Computed values

hexagonal RhAl₃ (11-20) surface [P6₃/mmc, #194], 6.4 Å thin film | r²SCAN | mean distance to the closest neighbouring atom: 2.478 Å | geometric slab thickness excluding atomic radii: 4.442 Å | smallest interatomic separation: 2.357 Å
Ge5Si3 [P-4m2], Sb substituting for Ge (site 3 of 3), 1 in 20 | r²SCAN | energy of substitution: 1.1 eV